Task: estimate the r2SCAN-D4//ωB97X-D3(BJ) result for the product complex (PC) for the ligand exchange SiHBr3(g) + AlH3(g) → SiH2Br2(g) + AlH2Br(g) (spin singlet) (remark: not checked against measurements).
Answer: H − H(separated reactants) at 298 K -112.4 kJ/mol

Task: estimate the r2SCAN-D4//ωB97X-D3(BJ) result for the gas-phase dissociative electron attachment e⁻ + SeH(NHtBu) → SeH + NHtBu⁻ (remark: not checked against measurements).
Answer: 0 K thermochemical threshold energy 1.43 eV